DFT results

compound, space group, theory, remark, result
BaSiCl4F2, No. 139, DFT-PBEsol, doubtful, hole conductivity effective mass (directional harmonic mean) 2.625 m0
Sr2LaNbO6, No. 148, MACE-MPA-0+D3(BJ) (machine-learned potential), -, elastic modulus C44 35.47 GPa; polycrystalline Poisson's ratio ν (Hill average) 0.328; longitudinal wave velocity of the polycrystalline aggregate 5.797 km s⁻¹; shear sound speed (polycrystalline) 2.930 km s⁻¹; elastic Debye temperature θD 393.5 K
ZnSnS3, No. 148, DFT (LDA), -, effective mass of electrons 0.13 m0
RhInBr6, No. 5, r2SCAN+D3(BJ), -, volume 29 Å³ per atom